Simulation summary

When the reaction Ge-Se + HF → Ge-F + H-Se of one molecule with one Ge-Se bond in amorphous GeSe2 (at one 2.38 Å bond picked as typical, with the attacked Ge bonded to 4 Se, and the leaving Se to 2 Ge at an angle of 80° to the bond, in the product) is calculated with r2SCAN+rVV10 (remark: a learned potential made the glass), the distance from the attacked Ge to the leaving Se is 3.32 Å, the distance from the attacked Ge to the molecule's F is 1.77 Å, the distance from the molecule's F to the transferred H is 4.20 Å and the distance from the leaving Se to the transferred H is 1.48 Å.